{"formula": "Y2WMoGe2C", "sg": "Cm, #8", "case": "uniaxial strain ∥ [001]: +3%", "xc": "r2SCAN meta-GGA", "volume [Å³ per atom]": 18}
{"formula": "Sr3SnSe", "sg": "Pm-3m, #221", "xc": "optB86b-vdW", "bulk modulus [GPa]": 30}
{"formula": "Cs2AgBiCl6 double perovskite", "sg": "Fm-3m", "case": "-2.25% biaxial strain in the (001) plane", "xc": "HSE06 hybrid DFT", "mean electron effective mass [electron masses]": 0.37}
{"formula": "C4H5N3O5", "sg": "P-1, #2", "case": "pressure: 2 GPa", "xc": "HISS", "calculated smallest direct gap [eV]": 3.959}
{"formula": "In2Ga5Sb7", "sg": "R3m", "xc": "r2SCAN meta-GGA", "formation energy [eV per atom]": -0.2}
{"formula": "Hg2Be4SeTe5", "sg": "P3m1", "xc": "WC", "formation energy [eV per atom]": -0.3}
{"formula": "W2RuPt2Si4", "sg": "P3m1, #156", "xc": "DFT (PBEsol)", "bulk modulus [GPa]": 202}
{"formula": "CdPdPtGe2", "sg": "I-4m2, #119", "xc": "DFT (PBEsol)", "volume [Å³ per atom]": 18}
{"formula": "K9NTe3", "sg": "Pm-3m, #221", "xc": "PET-MAD-S 1.6 (machine-learned potential)", "longitudinal speed of sound in a polycrystal [km/s]": 3.219, "transverse speed of sound in a polycrystal [km/s]": 1.736, "elastic Debye temperature [K]": 173.6}
{"formula": "Co3Ni2", "sg": "R-3m, #166", "xc": "SCAN+rVV10", "density of states within about 0.2 eV of the Fermi level [states/eV per atom]": 0.857, "spin polarisation near the Fermi level [%]": -68.79, "largest spin moment on one atom [μB]": 1.909}
{"formula": "Hf3NbCu4", "sg": "P4/mmm, #123", "xc": "MACE-MPA-0 (machine-learned potential)", "remark": "without LO-TO splitting", "highest zone-center phonon frequency [cm⁻¹]": 153}
{"formula": "In2AlP2As", "sg": "Cm", "case": "on the lattice of In2GaP2As", "xc": "PET-MAD-S 1.6 (machine-learned potential)", "bulk modulus [GPa]": 66}